Computed values

Task: estimate the r2SCAN+rVV10 result for a surface O atom (bonded to 2 Ga, and to In of the adsorbate; 0.4 Å below the adsorbate-free surface's top heavy atom) beside intact adsorbed InEt3 on clean amorphous InGaZnO4 surface (coverage 0.86 per nm²) (remark: one small patch, and a learned potential made the glass; at best metastable, as a reacted form is lower).
Answer: O-Ga bond length (min) 1.85 Å, longest O-Ga bond distance 1.88 Å and O–In bond length to the adsorbate 2.25 Å